Computed values

tetragonal Nb2TiBaN4 (space group P4/nmm) by DFT (r2SCAN) → net magnetization 0.00 μB per atom